Simulation summary

Task: estimate the r²SCAN result for ZnCu5Si [Cmcm, No. 63].
Answer: unscreened plasma frequency 5.94 eV, Fermi velocity vF (rms) 9.22 ×10⁵ m/s, figure of merit ρ0λ 13.2 ×10⁻¹⁶ Ω m², minimum unscreened plasma frequency 5.25 eV, highest plasma frequency ωp in any direction 6.46 eV and electrical resistivity times electron mean free path (ρ·λ) for transport along the best axis 11.1 ×10⁻¹⁶ Ω m²

Task: estimate the r²SCAN+rVV10 result for TlCs2Br5 [Pnma, No. 62].
Answer: nearest-neighbour bond length d(Tl–Br) 2.57 Å and nearest-neighbour bond length d(Cs–Br) 3.56 Å

Q: What does r²SCAN give for Pt5Pd2Ni [I4/mmm, No. 139]?
A: The magnetic polarization J is 0.22 T and the spin polarization at the Fermi level is -11 %.

Task: estimate the r²SCAN result for In4CuMg [I4/mcm, No. 140].
Answer: ε2 at 3 eV excluding the intraband (Drude) term 8.1 and ε2 at 5 eV excluding the intraband (Drude) term 2.2

Q: What does r²SCAN give for Al2Cu2NbTa [Amm2, No. 38]?
A: The EFG Vzz (Ta) is -6.48 ×10²¹ V/m², the Ta quadrupolar asymmetry parameter ηQ is 0.34, the magnitude of CQ(Ta) is 496 MHz, the maximum tantalum nuclear quadrupole resonance (NQR) frequency is 105 MHz, the EFG Vzz (Nb) is -1.61 ×10²¹ V/m² and the Nb quadrupolar asymmetry parameter ηQ is 0.35.

Q: What does r²SCAN + spin-orbit coupling give for C13H10BrNO [P21, No. 4]?
A: The VB spin splitting is 0.00 meV and the conduction-band spin splitting Δc is 0.00 meV.

Q: What does r²SCAN give for Pt2Pd9Rh [P4/mmm, No. 123]?
A: The first-neighbor distance r(Pd–Pd) is 2.74 Å, the nearest-neighbour bond length d(Rh–Pd) is 2.74 Å and the nearest-neighbour bond length d(Pd–Pt) is 2.76 Å.

Task: estimate the r²SCAN+U result for ZnNiCoO(PO4)2 [Pnma].
Answer: net spin moment 0.07 Bohr magnetons per atom

Q: What does r²SCAN give for AlZn2Y5 [I4/mcm, No. 140]?
A: The electron population outside the atomic regions per formula unit is 0.11.

Task: estimate the r²SCAN result for SrPd2CuGa4 [R-3m].
Answer: electronic density of states at the Fermi level N(EF) 0.34 per eV per atom

Q: What does r²SCAN give for SnRh5Sc6 [Immm, No. 71]?
A: The nearest-neighbour bond length d(Sc–Rh) is 2.76 Å and the nearest-neighbour bond length d(Sc–Sn) is 2.90 Å.

Q: What does r²SCAN+rVV10 give for AlCu2BiSe4 [I-42m, No. 121]?
A: The hydrostatic pressure coefficient of the energy gap is -18.8 meV/GPa, the theoretical volume deformation potential of the band gap aV is 1.21 eV, the theoretical slope of the minimum direct gap vs. ln(V/V0) is 1.02 eV and the inverse volume compressibility is 64.2 GPa.

Task: estimate the r²SCAN+rVV10 result for LiKB2Br8 [R-3, No. 148].
Answer: EFG Vzz (K) 0.083 ×10²¹ V/m², K quadrupolar asymmetry parameter ηQ 0.00, magnitude of CQ(K) 0.121 MHz, maximum potassium nuclear quadrupole resonance (NQR) frequency 0.060 MHz, EFG Vzz (Li) -0.01 ×10²¹ V/m² and Li quadrupolar asymmetry parameter ηQ 0.00

Q: What does r²SCAN+U give for NbCeBa2O6 [I4/m, No. 87]?
A: The EFG Vzz (Ba) is -9.61 ×10²¹ V/m², the Ba quadrupolar asymmetry parameter ηQ is 0.00, the magnitude of CQ(Ba) is 54.9 MHz, the maximum barium nuclear quadrupole resonance (NQR) frequency is 27.4 MHz, the EFG Vzz (Nb) is 0.40 ×10²¹ V/m² and the Nb quadrupolar asymmetry parameter ηQ is 0.00.

Task: estimate the r²SCAN result for KLi2BO3 [Pnma].
Answer: average net Bader charge per K atom 0.85 e, average net Bader charge per Li atom 0.89 e, average net Bader charge per B atom 2.38 e and average net Bader charge per O atom -1.67 e

Task: estimate the r²SCAN result for Zn2TiSi [P4/mmm, No. 123].
Answer: unscreened free-electron (Drude) plasma energy 5.23 eV, lowest bare plasma energy over all polarisations 4.49 eV, energy of the lowest-lying plasmon 16.34 eV, solar absorptivity of the opaque material 47 %, visible transmittance T_vis at a film thickness of 10 nm 21 % and energy width ΔE of the hyperbolic window 0.00 eV